DFT results

| Formula | System | Theory | Remark | Result |
|---|---|---|---|---|
| fcc Rh Σ9 (221)[1-10] symmetrical tilt grain boundary containing Ta | boundary loaded with 1.15 solute atoms per nm² | RPBE | the same calculation in r2SCAN missed its lab check | segregation energy from its most stable site in bulk Rh (negative if bound) (most stable site) -0.19 eV |
| Ni diffusion along the coincidence interface of Rh(111) with β-Si3N4(0001) | 25:3 heterointerface supercell, azimuthal angle 30°, misfit strain of 2% and 2% accommodated in Si3N4 | r²SCAN | this method missed its lab check; an idealized interface | segregation energy from its most stable site in bulk Rh (negative if bound) -0.33 eV |